Calculated properties

At the DFT-PBEsol level, Sr_Lu in LuH3O3 (P6_3) (1 in 4) shows a cell parameter a of 6.223 Å, a unit cell dimension c of 3.500 Å, an avg. dopant–NN distance (15 neighbors) of 2.641 Å and a per-atom volume change ΔV/V_0 of 4.775 %.